hydroxylated (001) face of monoclinic-phase HfO2 bearing 7.6 bridging OH groups per square nanometer, surface O atom (bonded to 2 Hf, and to Hf of the adsorbate; 0.6 Å below the adsorbate-free surface's top heavy atom; one of 2 alike) beside the adsorbed product of the step O-Hf(C5H5)(NMe2)2* + H2O → O-Hf(C5H5)(NMe2)(OH)* + HNMe2 (earlier: HfCp(NMe2)3 binds at O-H and loses NMe2 as HNMe2), adsorbate coverage of 0.95 per nm² / PBEsol ΔSCF on r2SCAN+rVV10 geometries (remark: its lab check passed, but had no case like this; the product may have lower forms) / O 1s BE (vs. E_vac of the adsorbate-free surface, one-point calibration to experiment): 535.14 eV / O 1s core-level shift with respect to the substrate line: -0.27 eV
a-SiO2 functionalized with OH at 4.1 groups/nm², surface O atom (bonded to Si, and to Sn of the adsorbate; accepting an H bond from O; 0.4 Å below the adsorbate-free surface's top heavy atom) beside the adsorbed product of the step O-H* + Sn(NMe2)4 → O-Sn(NMe2)3* + HNMe2, adsorbate coverage of 0.69 per nm² / HSE06 ΔSCF on r2SCAN+rVV10 geometries (remark: its lab check passed, but had no case like this; one small patch, and a learned potential made the glass; the surface is metastable, as it has a lower form; the product may have lower forms) / O 1s BE (vs. E_vac of the adsorbate-free surface, one-point calibration to experiment): 537.34 eV / O 1s core-level shift with respect to the substrate line: -0.83 eV